Computed values

We ran r²SCAN on Ru₃NbTi₂ (P4/mmm, No. 123) and found that its volume is 14.9 Å³/atom. We ran GGA-PBE on NbTa₂C₃ (P6̄, No. 174) (in the unit cell of Ta₂NbN₃) and found that its density of states within about 0.2 eV of the Fermi level is 0.708 states/eV per atom. We ran vdW-DF-C09 on MgAg2Sc (Fm-3m) and found that its bulk modulus is 87 GPa. When AgInGe2O6 (R-3) is calculated with GGA-PBEsol, the volume is 13.7 Å³/atom. When γ-Si₃N₄ (under biaxial strain of +0.5% in the (001) plane) is calculated with GGA-PBE, the static dielectric constant is 12.9. Experiment gives unstrained Si3N4 (phase not stated) a static permittivity of 7.5 (300 K). We ran HSE on Al₂NP (R3m, No. 160) ([11̄00] axis strained uniaxially by +1%) and found that its computed smallest direct gap is 0.264 eV. We ran PET-OMat-S (machine-learned potential) on HfZrSe4 (I-4m2) and found that its volume is 27.1 Å³/atom. We ran MACE-MPA-0 (machine-learned potential) on Ga2AlN2As (P3m1) and found that its formation energy is -0.49 eV/atom. We ran PET-MAD-S 1.6 (machine-learned potential) on a sheet of TiReS4 and found that its formation energy is -1.01 eV/atom. When Y₃Si₆N₁₁ (P4bm, No. 100) is calculated with GGA-PBEsol, the density is 4.129 g/cm³, the mean distance to the nearest neighbour is 1.812 Å, the lattice constant a is 9.889 Å, the lattice constant c is 4.847 Å and the mean distance from the Si site to its 4 nearest neighbours is 1.729 Å. When Ni₃PtCo₃Fe (Pmm2, No. 25) ([010] axis strained uniaxially by +2.4%) is calculated with GGA-PBEsol, the volume is 11.4 Å³/atom. We ran r²SCAN on ordered Hf₀.₅Ti₀.₅O₂ (Pmmm, No. 47) and found that its longest distance from Hf to its first shell of neighbours is 2.084 Å.